Simulation summary

Compound & Symmetry & System & Theory & Result \\
\hline
Al1 As2 B1 & P$\bar{4}$m2, #115 & (001)-plane biaxial strain: +2% & WC & hole conductivity effective mass (directional harmonic mean) 0.212 m_e \\
MgCd2Te3 & P3m1 & - & HSE06@PBE & calculated VBM–CBM gap 1.9 eV \\
Ga1 N2 Y1 & P3m1, #156 & (0001)-plane biaxial strain: -1% & GLLB-SC & electron effective mass m* 0.19 m_e \\
Hf2TaC3 & P-3m1 & - & DFT (LDA) & C$_{33}$ 555.8 GPa; C$_{44}$ 243.8 GPa; Poisson's ratio ν$_H$ in the Hill approximation 0.202; isotropic aggregate V$_P$ 6.558 km/s; aggregate shear-wave velocity V$_S$ 4.009 km/s; Debye temperature from elastic constants 583.2 K \\